DFT results

crystal	symmetry	case	theory	result
cubic Ba2O6SnTi	Fm-3m	indium substituting for tin (InSn), 1-in-4 replacement	r2SCAN	a 8.164 Å; average distance from the dopant site to its 6 nearest neighbors 2.157 Å; change in average atomic volume 1.174 %
tetragonal ordered Si1.5Ge0.5C	I-4m2	boron substituting for carbon (BC), 1-in-10 replacement	PBE	a 3.284 Å; unit cell dimension c 15.07 Å; average distance from the dopant site to its 4 nearest neighbors 1.989 Å; change in average atomic volume 1.319 %
orthorhombic B4RuZn	Pmm2	-	PBE	a 2.847 Å; lattice parameter b 4.772 Å; unit cell dimension c 4.071 Å
CdSn2O3	C2/m	N substituting for O (next to 1 Cd and 3 Sn), 1 in 18	r²SCAN+D3(BJ)	a 9.883 Å; lattice parameter b 5.476 Å; unit cell dimension c 8.642 Å; average distance from the dopant site to its 4 nearest neighbors 2.155 Å; change in average atomic volume 1.227 %